DFT results

Task: estimate the rev-vdW-DF2//r²SCAN+rVV10 result for the reaction Hf(NMe2)4 → C8H23HfN4* + H* (by C-H scission; Hf(NMe2)4 = tetrakis(dimethylamido)hafnium) at a full inhibitor layer of 1,3-diisopropylimidazol-2-ylidene (bound by IiPr → IiPr*; 1.3 per nm²) on clean copper (111) surface (lateral cell area: 1.48 nm²) (remark: not checked against measurements).
Answer: apparent activation energy relative to the separated reactants 0.73 eV, ΔE‡ (from the adsorbed state) 1.46 eV and ΔE_rxn (separated reactants → adsorbed products) 0.57 eV

Q: What does rev-vdW-DF2//r²SCAN+rVV10 give for the reaction [C4H9S]* + TiBr4 → Br* + [C4H9S]TiBr3 at a full inhibitor layer of butanethiol (bound by BuSH → C4H9S* + ½ H2; 5.7 per nm²), less one molecule per cell, on clean ruthenium (0001) surface (lateral cell area: 1.57 nm²) (remark: not checked against measurements; from a constrained structure, not a true saddle; the products lie above the transition state; the top may be a constrained point on the way into the layer)?
A: The apparent activation energy relative to the separated reactants is 0.14 eV.